## H-decorated O vacancy near the interface of amorphous HfO2 on amorphous Al2O3, 1.9 Å from interface 1 on the amorphous HfO2 side
HSE06 results
remark: one site in one model; the passivant doesn't stay bonded at the defect; its depth differs with its charge; this method missed its lab check
A_iso(177Hf) of the atom with the highest spin population, q = +2: 172.2 MHz